Calculated properties

AlScBiTe$_{3}$ (space group No. 166) by r2SCAN+D4 => net magnetic moment μ 0.00 Bohr magnetons per atom
BiAsO3 (space group P21/c) by r2SCAN+D4 => density ρ 6.80 g cm⁻³